tetragonal Cd4CoCu3 [P4/mmm, No. 123] | DFT (r2SCAN) (remark: doubtful) | bulk modulus 100 GPa
tetragonal MoPdCo2Ge2 [P4mm, No. 99] | PET-OMat-S (machine-learned potential) | isotropic shear modulus μ (Hill approximation) 57.52 GPa | VRH-averaged elastic modulus E 155.3 GPa | second-order elastic constant C11 220.8 GPa | second-order elastic constant C12 141.2 GPa | second-order elastic constant C13 135.6 GPa | second-order elastic constant C33 305.5 GPa
orthorhombic BaSrAg4Pd2 [Amm2, No. 38], 1 + 1 superlattice | DFT (r2SCAN) | mass per unit volume 7.738 g/cc | avg. NN distance r_NN 2.826 Å | cell length a 7.748 Å | b 4.539 Å | lattice parameter c 10.61 Å | mean interatomic distance between barium and its 13 nearest neighbouring atoms 3.404 Å
BaCo3Pb2 [P6/mmm] | DFT (LDA) (remark: doubtful) | net spin moment 0.09 μ_B/atom
titanium dioxide-II | DFT (r2SCAN) | median photon energy hν for optical transitions 5.554 eV
TaTeS3 [Ama2] | hybrid DFT (HSE06) | average volume per atom 27.1 Å³/atom
rhombohedral AuRhO2 [R-3m, No. 166] | PET-OMat-S (machine-learned potential) | average volume per atom 13.0 Å³/atom
monoclinic MnRuP4 [P2/m, No. 10] | DFT (r2SCAN) | average volume per atom 14.0 Å³/atom
orthorhombic TiTaRe2Mo2 [Imm2, No. 44], 1 + 1 superlattice | DFT (PBEsol) | formation energy from the elements -0.05 eV/atom
Y6ZnCdN2 [P4/mmm], 1 + 1 superlattice | PET-OMat-S (machine-learned potential) | isotropic shear modulus μ (Hill approximation) 39.88 GPa | VRH-averaged elastic modulus E 100.5 GPa | second-order elastic constant C11 116.7 GPa | second-order elastic constant C12 39.82 GPa | second-order elastic constant C13 50.65 GPa | second-order elastic constant C33 110.4 GPa
orthorhombic CdSiAsP [I212121, No. 24], 1 + 1 superlattice | vdW-DF-C09 | computed electronic band gap 1.24 eV
Ni2Pd2Si [Cmm2], 2 + 2 superlattice | DFT (r2SCAN) | formation energy from the elements -0.27 eV/atom